Calculated properties

With r2SCAN meta-GGA, we obtain for Ba₂Sr₃Si₇ (P6̄2m) a nearest-neighbour Si–Si distance of 2.43 angstrom, a minimum strontium–silicon bond distance d_min of 3.20 angstrom and a minimum barium–silicon bond distance d_min of 3.55 angstrom.
With r²SCAN+rVV10, we obtain for YGeTe₄ (Cmc2₁) a formation energy of -0.67 eV atom⁻¹.
Calculations on ZrNi₄Zn (F4̄3m) with r2SCAN meta-GGA yield a 4d-projected local density of states at the Fermi level per eV per zirconium atom of 0.37, a 3d-projected local density of states at the Fermi level per eV per nickel atom of 0.59 and a 3d-projected local density of states at the Fermi level per eV per zinc atom of 0.007.
With r2SCAN meta-GGA, we obtain for Hf3RhZn2 (P4/mmm) a width of the photon-energy range with hyperbolic dispersion of 0.00 eV and a ⟨ε_2^inter⟩ (800–2500 nm) of 33.
With r2SCAN meta-GGA, we obtain for CaSc2Se3 (Immm) an elastic stiffness constant C11 of 131 GPa, an elastic stiffness constant C12 of 23.0 GPa, an elastic stiffness constant C13 of 69.8 GPa, an elastic stiffness constant C22 of 170 GPa, an elastic stiffness constant C23 of 22.9 GPa and an elastic stiffness constant C33 of 135 GPa.
Calculations on KSrVSe₄ (P2₁/m) with r²SCAN+rVV10 yield an average Bader volume of K of 21.8 Å^3, an average Bader volume of Sr of 19.5 Å^3, an average Bader volume of V of 10.6 Å^3 and an average Bader volume of Se of 37.9 Å^3.
With r2SCAN meta-GGA, we obtain for MgPd₆Sb₂ (P6̄2m) a 4d-projected local density of states at the Fermi level per eV per palladium atom of 0.22, a 5s-projected local density of states at the Fermi level per eV per antimony atom of 0.095 and a 5p-projected local density of states at the Fermi level per eV per antimony atom of 0.33.
Calculations on BiMg₂SbO₆ (R3) with r²SCAN shifted to the HSE06 gap yield a direct-transition absorption onset at α = 1 × 10⁴ cm⁻¹ of 3.77 eV, a calculated offset of the absorption onset above the band gap of 0.14 eV, a direct-transition absorption onset at α = 10 × 10⁴ cm⁻¹ of 4.40 eV, an α_direct at λ = 589 nm of 0.00 per μm and a photovoltaic efficiency limit of a 0.5 μm film from direct optical transitions of 0.3 %.
With r2SCAN meta-GGA, we obtain for HfCo₂Ir (P4/mmm) a V/N of 14.0 Å3/atom.
With r²SCAN+rVV10, we obtain for C₄₀H₃₄N₄ (P1̄) an average QTAIM charge of C of 0.06 e, an average QTAIM charge of H of 0.08 e and an average QTAIM charge of N of -1.28 e.
With r²SCAN+U shifted to the HSE06 gap, we obtain for Li₂MnV(P₂O₇)₂ (P1) a refractive index at 589 nm in a direction 42° from the b axis of 1.68, a refractive index n at 34° from [100] (λ = 589 nm) of 1.80 and a refractive index at 589 nm in a direction 49° from the b axis of 2.66.
Calculations on MgIr4Sn6 (I-42m) with r2SCAN meta-GGA yield a total DOS at the Fermi energy calculated with SOC of 0.17 per eV per atom.
With r²SCAN+rVV10, we obtain for C₂₀H₁₇ClN₂O₄ (P1) a 2p orbital population per C atom (occupied states) of 2.8, a centre of gravity of the occupied C 2p states with respect to the top of the valence band of -4.35 eV, a 1s orbital population per H atom (occupied states) of 0.7, a centre of gravity of the occupied H 1s states with respect to the top of the valence band of -5.36 eV, a 2p orbital population per O atom (occupied states) of 4.7 and a centre of gravity of the occupied O 2p states with respect to the top of the valence band of -3.09 eV.
With r2SCAN meta-GGA, we obtain for Ni₂RhPt₃ (Cmmm) a saturation magnetisation μ_0M_s of 0.58 T and a spin polarization at the Fermi level of -47 %.
Calculations on GaTi₈N₄ (I4/m) with r2SCAN meta-GGA yield an imaginary dielectric function ε_2 (interband only) at 0.5 eV of 50, an imaginary dielectric function ε_2 (interband only) at 0.75 eV of 42, an imaginary dielectric function ε_2 (interband only) at 1 eV of 43, an imaginary dielectric function ε_2 (interband only) at 1.25 eV of 31, an imaginary dielectric function ε_2 (interband only) at 1.5 eV of 24 and an imaginary dielectric function ε_2 (interband only) at 2 eV of 18.
Calculations on Mg2Pt4CuSi3 (P-4m2) with r2SCAN meta-GGA yield a width of the photon-energy range with hyperbolic dispersion of 0.00 eV and a ⟨ε_2^inter⟩ (800–2500 nm) of 49.
Calculations on Sr₂Pt₂GaAl (Ibam) with r2SCAN meta-GGA yield a CIELAB lightness L* of 80, a color coordinate a* of 0.00, a CIELAB b* of 4 and a C* of 4.
Calculations on Ti₂Cu₂Zn (Cmmm) with r2SCAN meta-GGA yield a 3d-projected local density of states at the Fermi level per eV per titanium atom of 1.19, a 3d-projected local density of states at the Fermi level per eV per copper atom of 0.11 and a 3d-projected local density of states at the Fermi level per eV per zinc atom of 0.016.
With r²SCAN+rVV10, we obtain for Sm(OH)2Br (P21/m) a minimum oxygen–hydrogen bond distance d_min of 0.97 angstrom, a minimum samarium–oxygen bond distance d_min of 2.38 angstrom and a minimum hydrogen–bromine bond distance d_min of 2.59 angstrom.
Calculations on La2Au5Al5 (Pmmm) with r2SCAN meta-GGA yield a σ_abs/V for a small spherical nanoparticle in water at λ = 400–700 nm of 18 μm²/μm³ and a σ_abs/V for a small spherical nanoparticle in water at λ = 700–1350 nm of 5.2 μm²/μm³.
Calculations on C₁₅H₁₇N₃O₃ (P1̄) with r²SCAN+rVV10 yield a V/N of 8.9 Å3/atom.
Calculations on Rh2Ga9 (P21/c) with r2SCAN meta-GGA yield an elastic stiffness constant C44 of 69.6 GPa, an elastic stiffness constant C55 of 41.7 GPa, an elastic stiffness constant C66 of 60.7 GPa, an elastic stiffness constant C15 of -23.6 GPa, an elastic stiffness constant C25 of 1.5 GPa and an elastic stiffness constant C35 of -10.6 GPa.
Calculations on Cu₂ZrSe₂S (C2/m) with r2SCAN meta-GGA yield an elastic stiffness constant C44 of 17.5 GPa, an elastic stiffness constant C55 of 28.1 GPa, an elastic stiffness constant C66 of 19.5 GPa, an elastic stiffness constant C15 of 16.0 GPa, an elastic stiffness constant C25 of 9.9 GPa and an elastic stiffness constant C35 of 11.2 GPa.
Calculations on C14H20MnN2O10 (P-1) with r²SCAN+rVV10 yield a 2p orbital population per N atom (occupied states) of 2.6, a centre of gravity of the occupied N 2p states with respect to the top of the valence band of -7.05 eV, a 1s orbital population per H atom (occupied states) of 0.5, a centre of gravity of the occupied H 1s states with respect to the top of the valence band of -7.61 eV, a 3d orbital population per Mn atom (occupied states) of 5.2 and a centre of gravity of the occupied Mn 3d states with respect to the top of the valence band of -1.51 eV.
With r²SCAN+rVV10, we obtain for C15H13F (Cc) an elastic stiffness constant C46 of -1.7 GPa.
With r2SCAN meta-GGA, we obtain for YPd₅Ga₂ (Immm) a bare Drude plasma energy of 4.53 eV, a minimum unscreened plasma energy over polarizations of 3.60 eV, a LSPR quality factor −ε′/ε″ (λ = 633 nm) of 0.25, a solar absorptivity of the opaque material of 38 %, a luminous transmittance T_lum for a 10 nm thin film of 21 % and a width of the photon-energy range with hyperbolic dispersion of 0.00 eV.
With r²SCAN+rVV10, we obtain for Cs2Pu2HfSe6 (C2/m) an average Bader volume of Cs of 38.4 Å^3, an average Bader volume of Pu of 21.6 Å^3, an average Bader volume of Hf of 13.5 Å^3 and an average Bader volume of Se of 37.0 Å^3.
Calculations on NiRh₃Ge₄ (Pm) with r2SCAN meta-GGA yield an intraband plasma frequency of 3.39 eV, a Fermi velocity v_F (rms) of 4.57 ×10⁵ m/s, a product of electrical resistivity ρ and carrier mean free path λ of 21.9 ×10⁻¹⁶ Ω m², a plasma frequency along the direction where it is lowest of 1.66 eV, a largest intraband plasma frequency of 5.10 eV and a product of bulk resistivity and mean free path (ρ_0λ) along the optimal axis of 10.7 ×10⁻¹⁶ Ω m².
With r²SCAN+rVV10, we obtain for La₄Ag₃Sb₈ (I4̄2m) a 5s orbital population per Sb atom (occupied states) of 1.6, an occupied Sb 5s band centre relative to E_F of -9.03 eV, a 5p orbital population per Sb atom (occupied states) of 3.5 and an occupied Sb 5p band centre relative to E_F of -2.30 eV.
With r²SCAN+rVV10, we obtain for Ba₆BiPo₂I₃ (C2/m) an intraband plasma frequency of 3.00 eV, a Fermi velocity v_F (rms) of 6.37 ×10⁵ m/s, a product of electrical resistivity ρ and carrier mean free path λ of 35.6 ×10⁻¹⁶ Ω m², a plasma frequency along the direction where it is lowest of 2.94 eV, a largest intraband plasma frequency of 3.03 eV and a product of bulk resistivity and mean free path (ρ_0λ) along the optimal axis of 34.9 ×10⁻¹⁶ Ω m².
With r²SCAN+rVV10, we obtain for C₁₈H₁₆Cl₄N₂O₂ (P1̄) a 2p orbital population per N atom (occupied states) of 3.3, a centre of gravity of the occupied N 2p states with respect to the top of the valence band of -4.59 eV, a 3p orbital population per Cl atom (occupied states) of 5.1 and a centre of gravity of the occupied Cl 3p states with respect to the top of the valence band of -3.52 eV.
With r2SCAN meta-GGA, we obtain for trigonal rubidium hexafluorogermanate a calculated minimum direct band gap of 7.26 eV.